Simulation summary

- hexagonal AgGeLa3S7 (space group #173), evaluated at temperature T = 300 K: r2SCAN meta-GGA lattice contribution to the thermal conductivity parallel to a 1.6 W/(m·K), lattice thermal conductivity along the b axis 1.6 W/(m·K), κL along c 3.3 W/(m·K)
- orthorhombic Bi2GeO5 (space group #36), p-type carriers: r2SCAN + spin-orbit coupling Seebeck coefficient (1e+18 cm⁻³ doping, 300 K) 617 uV/K, Seebeck coefficient (1e+19 cm⁻³ doping, 300 K) 420 uV/K, Seebeck coefficient (1e+20 cm⁻³ doping, 300 K) 229 uV/K, Seebeck coefficient (1e+21 cm⁻³ doping, 300 K) 91 uV/K
- orthorhombic AlRu2Y2 (space group #71): r2SCAN meta-GGA root-mean-square displacement of yttrium atoms along a at 298 K 0.095 angstrom, rms displacement u_rms of Y along [010] at T = 298 K 0.094 angstrom, rms displacement of Y along c at 298 K 0.085 angstrom, root-mean-square displacement of ruthenium atoms along a at 298 K 0.092 angstrom, rms displacement u_rms of Ru along [010] at T = 298 K 0.094 angstrom, rms displacement of Ru along c at 298 K 0.106 angstrom
- double perovskite DyO6RuSr2: HSE06 hybrid DFT clamped-ion dielectric permittivity ε(∞) 4.82, index of refraction 2.19, birefringence Δn 0.017, below-gap reflectance 0.140, electronic part of the polarisability (αel) 18.3 Å³ per formula unit
- tetragonal AsGd2O8V (space group #119), evaluated at temperature T = 300 K: r2SCAN meta-GGA κL 8.3 W/(m·K), monoisotopic lattice thermal conductivity 8.4 W/(m·K), lattice thermal conductivity at a grain size of 100 nm 5.4 W/(m·K), lattice heat diffusivity 3.7 mm²/s, constant-volume volumetric heat capacity ρc_v 2.26 MJ/(m³ K), heat-capacity-weighted anharmonic linewidth-to-frequency ratio in percent 1.6
- cubic O7Pt2Sc2 (space group #227), evaluated at temperature T = 600 K: r2SCAN meta-GGA κL 7.6 W/(m·K), monoisotopic lattice thermal conductivity 7.6 W/(m·K), lattice thermal conductivity at a grain size of 100 nm 4.3 W/(m·K), lattice heat diffusivity 2.2 mm²/s, constant-volume volumetric heat capacity ρc_v 3.47 MJ/(m³ K), heat-capacity-weighted anharmonic linewidth-to-frequency ratio in percent 4.2
- tetragonal CuO (space group #131): PBEsol+U low-frequency dielectric constant 10.7 [measured: CuO (monoclinic, C2/c): static permittivity 18.1]
- LaS2 (space group Pnma), at 300 K: r2SCAN meta-GGA a-axis κph within one 100 nm crystallite 2.2 W/(m·K), κL along b in a single 100 nm grain 1.7 W/(m·K), κL along c in a single 100 nm grain 2.3 W/(m·K)
- triclinic Ag3F14Hf2 (space group #2): r2SCAN meta-GGA single-axis rms displacement u_rms (Ag, 0 K) 0.040 angstrom, single-axis rms displacement u_rms (Hf, 0 K) 0.032 angstrom, single-axis rms displacement u_rms (F, 0 K) 0.073 angstrom
- tetragonal AsIn2Sb (space group #122): r2SCAN+rVV10 single-axis rms displacement u_rms (In, 0 K) 0.043 angstrom, single-axis rms displacement u_rms (Sb, 0 K) 0.040 angstrom, single-axis rms displacement u_rms (As, 0 K) 0.043 angstrom
- tetragonal C4H6FN3Zn (space group #122): r2SCAN+rVV10 and r2SCAN highest figure of merit for piezoelectric energy harvesting 0.11 GPa
- monoclinic SSe2Zr (space group #11), evaluated at temperature T = 300 K: r2SCAN+rVV10 median mean free path Λ of thermal energy carriers 13 nm, median group velocity of heat-carrying phonons 2.2 km/s, median relaxation time of heat-carrying phonons 5.5 ps